DFT results

1. antimony-doped CdTe (F-43m) with a dopant concentration of 4.5×10²⁰ atoms/cm³ (3.12% of the tellurium replaced), periodically repeated neutral impurity, at the pure host's r2SCAN+rVV10 lattice constants, SOC not included: HSE06 on r2SCAN geometries (remark: not checked against measurements) doping shift ΔE_v of the lowest-energy component of the split VB edge -0.357 eV, spectral weight in the lowest-energy level arising from valence band edge splitting 17 %, shift caused by doping in the second lowest of the levels split from the top of the valence band 0.167 eV, spectral weight of the second-lowest sublevel of the split valence band edge 82 %